[a mean-field microkinetic model on rev-vdW-DF2 (worse than guessing on published processes)] Ru thermal ALD on Ru(0001) with Ru(acac)2(CO)2 as precursor and N2H4 as co-reactant, doses: 10 Pa for 2 s then 100 Pa for 10 s, with 5 s purges, acac: acetylacetonate (remark: this model missed its lab check; the model has no sink for the precursor's carbon, so any that stays limits growth; self-limited growth): net Ru GPC at 300 °C = 2.0 atoms/nm², net Ru GPC at 400 °C = 2.2 atoms/nm²